Formula & Space group & Functional & Remark & Enthalpy of formation [eV per atom] \\
\hline
ordered Mg$_{0.5}$Cd$_{0.5}$Se & R3m, No. 160 & SCAN & doubtful: it includes the strain energy of another functional's geometry & -1.06 \\
FeCo$_{5}$ & P$\bar{6}$2m, No. 189 & RPA@PBEsol & doubtful: it includes the strain energy of another functional's geometry & 0.02 \\
Hf$_{5}$Pd & P4/mmm, No. 123 & LDA & doubtful: it includes the strain energy of another functional's geometry & -0.20 \\
ordered CaSe$_{0.5}$Te$_{0.5}$ & P4/mmm, No. 123 & r²SCAN & - & -2.07 \\
ScZr2N3 & Immm & rSCAN & - & -2.11 \\
VCrC & P3m1 & r²SCAN & - & -0.28 \\
La6BiS12 & R-3 & HSE06 & - & -1.85 \\
Mg$_{3}$Rh$_{3}$In & R$\bar{3}$m, No. 166 & r²SCAN & - & -0.52 \\